[Cu(NH₃)(OH)](aq), S = 0 state in a linear coordination environment by B3LYP-D4/C-PCM with no outer waters => bond length from Cu to ammonia 1.919 Å, bond length from Cu to hydroxide 1.845 Å
Cu(NH₃)₂⁺ (aq), S = 0 state in a linear coordination environment by B3LYP-D4/C-PCM with no outer waters => bond length from Cu to ammonia 1.919 Å